Calculated properties

When an O atom (bonded to 1 In, 2 Ga and 1 Zn; 3.13 Å from the defect) at an O vacancy (charge 0; the missing O was bonded to 1 In, 1 Ga and 2 Zn; nearest metals Zn at 2.1 Å, Ga at 2.2 Å, In at 2.3 Å, Zn at 2.4 Å and Zn at 3.0 Å) in low-density a-InGaZnO4 (ρ = 4.75 g/cm³) is calculated with r²SCAN (remark: not checked against measurements; a learned potential made the glass; with the core hole its sign may differ), the O 1s XPS binding energy shift (initial-state approximation) referenced to the mean of all O sites in the defect-free film is 0.10 eV and the initial-state O 1s core-level shift (CLS) from the same atom's binding energy in the pristine structure is -0.20 eV.